crystal & space group & system & functional & result \\
\hline
Sc2In2S & R-3m & uniaxial ε_[11-20] = -1.5%, ε_⊥ = 0 & PBEsol & frequency of the lowest Γ-point optical mode (negative values denote imaginary frequencies) 47.77 cm⁻¹ \\
ZnGePAs & I212121 & - & r2SCAN & frequency of the lowest Γ-point optical mode (negative values denote imaginary frequencies) 86.52 cm⁻¹; directionally averaged lattice thermal conductivity κ_L at room temperature 22.32 W/m·K; direction-averaged lattice contribution to the thermal conductivity at room temperature with every element isotopically pure 23.30 W/m·K \\
Pt2IrCu3 & P4/mmm & - & PBEsol & frequency of the lowest Γ-point optical mode (negative values denote imaginary frequencies) 63.27 cm⁻¹; phonon-limited basal-plane resistivity at room temperature 13.05 uOhm cm; ρ_c (phonon-limited, 300 K) 20.12 uOhm cm; EPC constant λ 0.420; electronic MFP λ_e (T = 300 K) 5.220 nm \\
YZrPd2Sb2 & P-3m1 & - & r2SCAN & frequency of the lowest Γ-point optical mode (negative values denote imaginary frequencies) -41.75 cm⁻¹ \\
PtAl6Ge2 & P-62m & - & PBEsol & frequency of the lowest Γ-point optical mode (negative values denote imaginary frequencies) 38.42 cm⁻¹; phonon-limited basal-plane resistivity at room temperature 35.05 uOhm cm; ρ_c (phonon-limited, 300 K) 14.80 uOhm cm; EPC constant λ 0.596; electronic MFP λ_e (T = 300 K) 7.064 nm \\
TiPd7 & Fm-3m & ε_biax = +3% in the (001) plane, all other strains zero & r2SCAN & frequency of the lowest Γ-point optical mode (negative values denote imaginary frequencies) -47.05 cm⁻¹ \\
CsVBr6 & C2/m & at the lattice parameters of CsVCl6 & PET-OMat-S (machine-learned potential) & frequency of the lowest Γ-point optical mode (negative values denote imaginary frequencies) 22.42 cm⁻¹ \\
PbSiGe2 & C2/m & uniaxial strain ∥ [010]: +3% & PBEsol & frequency of the lowest Γ-point optical mode (negative values denote imaginary frequencies) 29.71 cm⁻¹ \\
ordered ZnS0.25Se0.75 & P3m1 & P = 4.5 GPa & r2SCAN & frequency of the lowest Γ-point optical mode (negative values denote imaginary frequencies) 42.16 cm⁻¹ \\
8H-ZnS & - & ε_biax = -3.6% in the (10-10) plane, all other strains zero & HISS & frequency of the lowest Γ-point optical mode (negative values denote imaginary frequencies) 32.64 cm⁻¹ \\
NbZr2Zn3 & P4/mmm & - & PBEsol & frequency of the lowest Γ-point optical mode (negative values denote imaginary frequencies) 110.7 cm⁻¹ \\
Ga4NAs3 & Pmm2 & on the lattice of Ga4NP3 & PET-MAD-S 1.6 (machine-learned potential) & frequency of the lowest Γ-point optical mode (negative values denote imaginary frequencies) 68.47 cm⁻¹ \\
LuO3 & Cmcm & ε_biax = +2% in the (001) plane, all other strains zero & PBEsol & frequency of the lowest Γ-point optical mode (negative values denote imaginary frequencies) -215.4 cm⁻¹ \\
L12 Ni3Fe & Pm-3m & uniaxial strain ∥ [110]: -1% & r2SCAN & frequency of the lowest Γ-point optical mode (negative values denote imaginary frequencies) 214.6 cm⁻¹ \\
ordered MoS0.5Te1.5 & P-3m1 & - & rVV10 & frequency of the lowest Γ-point optical mode (negative values denote imaginary frequencies) 14.37 cm⁻¹ \\
Zr2RuZn & P4/mmm & - & PBEsol & frequency of the lowest Γ-point optical mode (negative values denote imaginary frequencies) 112.5 cm⁻¹ \\